Ti2PtN (Cmcm), dilute Se solute by DFT (r2SCAN) -> heat of solution of Se on N's site 1.61 eV, heat of solution of Se on N's site at saturation 3.29 eV, change of volume by one atom of Se on N's site 16.2 Å³
rock-salt manganese mononitride (Fm-3m), dilute Se impurity by DFT (r2SCAN) -> heat of solution of Se on N's site 2.56 eV, heat of solution of Se on N's site at saturation 3.87 eV, change of volume by one atom of Se on N's site 17.5 Å³
orthorhombic ordered Zr0.25Ti0.75N (Cmmm), dilute Se impurity by DFT (r2SCAN) -> heat of solution of Se on N's site 1.50 eV, heat of solution of Se on N's site at saturation 3.62 eV, change of volume by one atom of Se on N's site 15.4 Å³